The reaction N-H* + N-Al(NH2)2* → (N)2Al(NH2)* + NH3 (condensation; following N-H* + AlMe3 → N-AlMe2* + CH4 and then N-AlMe2* + NH3 → N-AlMe(NH2)* + CH4 and then N-AlMe(NH2)* + NH3 → N-Al(NH2)2* + CH4; the grafted Al is bonded to one N and two NH2 of the surface) on β-Si3N4(0001) surface with 6.0 NH2/nm² and 6.0 NH/nm² (1.50 nm² cell) was studied in HSE06-D3(BJ)//r²SCAN+rVV10, where its calculated band gap of the thin slab before the reaction step (surface states included) equals 4.17 eV, its highest occupied orbital energy E_HOMO of the unreacted slab (vacuum level at zero) equals -5.02 eV, its position of the initial slab's lowest empty electronic state relative to E_vac equals -0.85 eV, its calculated HOMO–LUMO gap of the thin slab at the TS (including surface states) equals 3.91 eV, its calculated thin-slab band gap including surface states after the reaction and removal of any gaseous product equals 3.94 eV and its energy of the slab's highest occupied state with respect to vacuum after reaction and desorption of any gaseous byproduct equals -4.76 eV.
Within HISS, a C(O) center in tetragonal rutile SnO2 (net spin 0 μB at charge +4 and 1 μB at charge +3, in a metastable form at charge +4 and +3) (remark: it has rearranged away from the named sites; one charge is never the lowest (negative U); the same atoms are lower as another defect; an unsure charge correction; such values missed their lab check) is found to have an E_rel (q = +4, from the q = +3 geometry) of 1.47 eV, a Huang–Rhys factor in charge state +4, starting from the geometry of charge state +3 of 39, an effective mode energy in charge state +4, one-dimensional +4/+3 configuration coordinate of 34 meV, an effective mode energy in charge state +3, one-dimensional +4/+3 configuration coordinate of 33 meV and an emission FWHM at 0 K for hole capture in charge state +3 of 0.58 eV.
Within r²SCAN, an O vacancy occupied by a single H atom in amorphous Al-Sn-Zn-O (Al:Sn:Zn = 1:2:4) (remark: a learned potential made the glass; not checked against measurements; the RPA puts such levels lower in energy; some of its traps are shallow in r2SCAN, and may ionise in a larger cell; at some sites another trap is over 1 eV lower) is found to have a standard deviation over sites of the Fermi level at which charge states +1 and -1 have equal formation energy of 0.34 eV and a SD of the (+1/-1) CTL over sites, with any downhill hop taken in both charge states of 0.32 eV.
Within LAK on r²SCAN geometries, the nearest metal to an H on metal at an O vacancy holding one H (charge +1) in Ga-Zn-O in the amorphous phase (Ga:Zn at. ratio 5:1) (remark: such values missed their lab check; a learned potential made the glass; some sites include a lasting rearrangement of the glass) is found to have a mean absolute ⁷¹Ga quadrupolar coupling constant C_Q over 24 sites where that atom is Ga of 21.0 MHz, a minimum magnitude of C_Q(⁷¹Ga) over 24 such Ga sites of 8.4 MHz, a highest gallium-71 quadrupolar coupling magnitude C_Q across 24 sites where the atom is gallium of 31.4 MHz and a 1σ spread in the absolute ⁷¹Ga quadrupole coupling constant C_Q across 24 sites where the atom is Ga of 6.0 MHz.
Within r²SCAN+rVV10, a surface Cu atom (bonded to H and 9 Cu; 0.1 Å above the adsorbate-free surface's top heavy atom; one of 3 alike) beside the adsorbed product of the step B2H6 → H* + B2H5* (B2H6 dissociates at its B-H bond) on pristine Cu(111) (coverage 1.14 per nm²) (remark: the product may have lower forms) is found to have a d_Cu-H of 1.73 angstrom, a lower end of the Cu–Cu bond-length range of 2.50 angstrom and a maximum bond distance r_max(Cu–Cu) of 2.55 angstrom.
A free-standing 1 nm diameter [100] nanowire of Ni [Fm-3m] (26 atoms per repeat) was studied in RPBE on rescaled PBEsol geometries (remark: a lower magnetic state may have been missed), where its electronic density of states at the Fermi energy, N(EF) equals 1.73 states/(eV atom).
The band of the Ga-O stretch of OH bonded to Ga (the lower in wavenumber of 2 such; one mode per cell) at the reacting site before the step O-H* + Si(OEt)4 → O-Si(OEt)3* + EtOH on a-InGaZnO4 (6.9 OH/nm²) (1.2 nm² cell) was studied in r²SCAN+rVV10 (remark: not checked against measurements; one small patch, and a learned potential made the glass), where its absolute IR intensity A per cell (E-field perpendicular to the surface) equals 22 km/mol.
Within HSE06, In(Ga)-V(Ga) in hexagonal GaN (net spin 2 μB at charge +1 and 3 μB at charge 0) (remark: the same atoms are lower as another defect; may be a broken-symmetry spin state; the spin is unsure; the carrier changes its orbital on the way; from an extrapolated curve; such barriers missed their lab check, and real ones can be far lower) is found to have a classical hole capture barrier at charge 0 from the configuration coordinate diagram of 0.02 eV.
A Hg(Mg) center in B1 MgO (charge +2, spin 1, about Oh symmetry, nucleus: Mg with 6 O at 2.05 to 2.16 Å, 3.05 Å from the atom with the most spin, mean of 12 alike) was studied in r²SCAN on HSE06 geometries (remark: the isotropic part lacks core polarization), where its isotropic hyperfine constant a(²⁵Mg) equals 0.53 MHz and its axial component b of the ²⁵Mg hyperfine tensor (A∥ = A_iso + 2b) equals -0.06 MHz.
The ligand transfer F* + Htfac → tfac* + HF (tfac = trifluoroacetylacetonate), which hands tfac to a top Li atom (originally bonded to 5 F) on LiF(100) (1.18 nm² cell) was studied in r²SCAN+rVV10 (remark: the ligand ends on another atom), where its O-Li distance in the product between the atoms that were meant to bond equals 3.04 angstrom.
the reaction Ru(tmm)(CO)3* → Ru(tmm)(CO)2* + CO* on Al-terminated RuAl(100) precovered with 6.2 CH3 per nm² (1.61 nm² cell, tmm: trimethylenemethane) was studied in RPBE//rev-vdW-DF2 (remark: DFT didn't follow the whole path; the reactant is unbound in this method, so this means little), where its Ea from the adsorbed reactant equals 3.38 eV.
Within transition-state theory with Eckart tunneling on PW6B95-D3(BJ)//ωB97X-D3(BJ), the protonolysis channel of the gas-phase RuCl4 + (CH3)2NNH2 reaction leading to Ru(CH3N(CH3)NH)Cl3 + HCl (remark: the same calculation in ωB97M-V missed its lab check on rates; in ωB97M-V at 300 °C it's limited by collisions, so only an upper bound; a ground state's spin is unsure; overstated, as the saddle lies below the reactants) is found to have a log10 of the high-pressure-limit rate constant (cm³ molecule⁻¹ s⁻¹) at 100 °C of -9.5, a log10 of the high-pressure-limit rate constant (cm³ molecule⁻¹ s⁻¹) at 200 °C of -9.7, a log10 of the high-pressure-limit rate constant (cm³ molecule⁻¹ s⁻¹) at 300 °C of -10.3 and a log10 of the high-pressure-limit rate constant (cm³ molecule⁻¹ s⁻¹) at 400 °C of -10.9.
BeSe [No. 216] (in tension along [110], other stresses relaxed) was studied in PBEsol (remark: not checked against measurements), where its engineering tensile strain at peak stress equals 27.5 %.
Fe_4/α-cristobalite SiO2(101) with 4.9 single Si–OH groups per nm² was studied in r²SCAN+rVV10 (remark: this method missed its lab check; reactions weren't searched for, so a lower one may exist), where its ΔE (surface-bond-breaking vs lowest-energy intact configuration) equals -1.81 eV.
breakdown of CHCCHCHO already adsorbed on platinum (111) into CCHCHO* and CH* was studied in r²SCAN+rVV10//rev-vdW-DF2 (remark: the same calculation in rev-vdW-DF2 missed its lab check; the saddle has no imaginary mode on a rigid slab), where its Ea from the adsorbed reactant equals 1.10 eV.
the transition state in the aqueous oxidation of the Si-Si bond of SiH2-SiH2 in the ring SiH2(SiH2)5 (a cluster model of amorphous silicon) by peracetic acid (3 further explicit waters, etchant at 1 mol/L, one-step oxidation; at this point: 2 Si-O bonds form, Si-Si breaks, O-O breaks and 4 H transfers) was studied in B3LYP-D4/C-PCM, where its Si-Si bond distance (bond to the leaving group) equals 2.431 angstrom, its modulus of the imaginary frequency ωi equals 488 cm⁻¹, its forming Si–O bond distance equals 1.826 angstrom and its angle between the forming bond and the leaving-group bond equals 73 °.
One impact of a neutral 50 eV Ar atom on Mo(110), with half a layer of O in threefold hollows (2×1) (incident at 75° from the normal, on a line that passes 1.74 Å from O 1.1 Å above the top and 1.92 Å from O 1.1 Å above the top, slab at 0 K, depths below the host's highest atom, negative above it) was studied in r²SCAN molecular dynamics (remark: one trajectory, not a mean), where its kinetic energy of the projectile at t = 0.8 fs equals 50.03 eV, its kinetic energy of the projectile at t = 5 fs equals 49.95 eV, its kinetic energy of the projectile at t = 9.2 fs equals 49.84 eV, its kinetic energy of the projectile at t = 13.4 fs equals 49.73 eV, its kinetic energy of the projectile at t = 17.6 fs equals 49.75 eV and its kinetic energy of the projectile at t = 21.8 fs equals 49.82 eV.
lanthanum interstitial in amorphous Ni50Ta50 (relaxed from the largest voids, mean over sites) was studied in r²SCAN (remark: a learned potential made the glass), where its electrons lost by La at its resting site (Bader analysis) equals 0.90 e, its VB(La), relaxed site equals 19.2 Å³, its magnetic moment of La at rest (not at a saddle point) equals 0 Bohr magnetons and its nearest-neighbour distance from La at its equilibrium position equals 2.54 angstrom.
Cl diffusion along the coincidence interface of Mo(001) with TiN(001) (matched at 8:9 surface cells, rotated by 45°, TiN strained by -0.7% and -0.7%) was studied in r²SCAN (remark: this method missed its lab check; an idealized interface), where its segregation energy, E_seg, with respect to the most stable bulk site in Mo (negative for attraction) equals -3.34 eV.
F(O)-Lu(Hf) in monoclinic HfO2 (charge -1, spin 1/2, on the O site with 3 Hf at a mean 2.08 Å, about C1 symmetry, nucleus: O with 4 Hf at 2.12 to 2.29 Å, 2.13 Å from the atom with the most spin) was studied in PBEsol on HSE06 geometries, where its isotropic ¹⁷O hyperfine constant A_iso equals -1.18 MHz, its anisotropic ¹⁷O hyperfine coupling constant b (A∥ = a + 2b) equals -6.11 MHz, its quadrupolar coupling constant χ of oxygen-17 equals 0.29 MHz and its net unpaired spin inside the atomic Voronoi polyhedron equals 0.078 electrons.
Within DD-PBE0 on HSE06 geometries, Ti on La's site in hexagonal La2O3 [P-3m1] (charge +2, spin 1/2, about Cs symmetry, nucleus: La with 7 O at 2.34 to 2.80 Å, 2.8 Å from the atom with the most spin, mean of 2 alike) is found to have a net unpaired spin inside the atomic Voronoi polyhedron of -0.004 electrons.
the gas-phase oxidative addition IrCl3 + N2H4 → Ir(NH2)2Cl3 was studied in PW6B95-D3(BJ)//ωB97X-D3(BJ) (remark: the same calculation in ωB97M-V missed its lab check on activation energies; strong spin-orbit coupling is left out), where its transition-state enthalpy relative to the separated reactants at 298 K for the triplet pathway equals -38.6 kJ mol⁻¹.
Within HSE06 on r²SCAN geometries, an O atom (neighbours In at 2.06 Å (which has 6 O), In at 2.11 Å (6 O), In at 2.13 Å (6 O); 3.42 Å from the defect) at an O vacancy with one H 2.3 Å away (charge -1; as H on metal; the missing O was bonded to 3 In; the metals nearest to the vacant site are In at 1.3 Å, In at 2.0 Å, In at 2.5 Å, In at 3.7 Å and In at 3.8 Å) in In-Ga-O in the amorphous phase (In:Ga at. ratio 3:1) (remark: such values missed their lab check; a learned potential made the glass; the structure isn't a minimum in HSE06; it may ionize in a larger cell; metals trap two of the electrons, and in HSE06 such forms are almost never as stable as charge +1) is found to have a ¹⁷O quadrupole coupling constant (C_Q) of -3.55 MHz and an EFG asymmetry parameter η of 0.48.
Within DD-PBE0 on HSE06 geometries, Ta on Ga's site in beta-Ga2O3 [C2/m] (charge +1, spin 1/2, on the Ga site with 6 O at a mean 2.00 Å, about Cs symmetry, nucleus: Ga with 4 O at 1.82 to 1.89 Å, 3.49 Å from the atom with the most spin, mean of 2 alike) (remark: sensitive to the k-mesh) is found to have a ⁶⁹Ga quadrupolar coupling constant CQ of 19.3 MHz and a net unpaired spin inside the atomic Voronoi polyhedron of 0.001 electrons.